{"compound": "HfO4V", "space_group": "C2/m", "system": "(001)-plane biaxial strain: +0.8%", "method": "mBEEF", "net spin moment [μB/atom]": 0.2}
{"compound": "O7V2Y2", "space_group": "Fd-3m", "system": "3 GPa", "method": "GGA-PBEsol", "net spin moment [μB/atom]": 0.2}
{"compound": "CCuMn2", "space_group": "R-3m", "system": "using the Mn2ZnC cell parameters", "method": "GGA-PBEsol", "net spin moment [μB/atom]": 1.1}
{"compound": "CsK2O2Rh", "space_group": "I4/mmm", "method": "PBEsol+SOC", "net spin moment [μB/atom]": 0.3}
{"compound": "CoNi4Sc", "space_group": "F-43m", "method": "OFR2", "net spin moment [μB/atom]": 0.5}
{"compound": "Co4CuPt3", "space_group": "Cm", "method": "r2SCAN meta-GGA", "net spin moment [μB/atom]": 1.1}
{"compound": "C14H24N2NiO15P4", "space_group": "C2/c", "system": "(001)-plane biaxial strain: +2%", "method": "DFT-LDA", "net spin moment [μB/atom]": 0.0}
{"compound": "Fe7PdPt4", "space_group": "P-1", "method": "GGA-PBEsol", "net spin moment [μB/atom]": 1.8}